First-principles data

Within PBEsol ΔSCF on r2SCAN+rVV10 geometries, a surface Si atom (bonded to O and 2 Si, and to O of the adsorbate; 1.4 Å below the adsorbate-free surface's top heavy atom) beside reacted SOCl2 (split into Cl2S (with no bond to the surface) and O (on Si)) on dimerized Si(100) (2×1) fully covered by OH/H pairs, one per dimer, with the OH groups in line along one side of the row (surface coverage 0.85 nm⁻²) (remark: its lab check passed, but had no case like this; the surface is metastable, as it has a lower form; other products may be lower) is found to have a BE(Si 2p3/2) relative to E$_{vac}$ of the surface prior to adsorption (single-line experimental calibration) of 105.20 eV and a ΔE$_B$(Si 2p3/2) relative to the substrate line of 1.49 eV.